First-principles data

| Formula | Symmetry | Theory | Computed E_gap [eV] |
|---|---|---|---|
| SrI2 | No. 136 | HSE06 | 4.8 |
| In2AsP | No. 115 | HSE06 | 0.9 |